Simulation summary

TaNi (space group P4/nmm), compare: mixture
functional: RPBE
electronic band gap from the Hammer–Hansen–Nørskov (RPBE) functional: 0.00 eV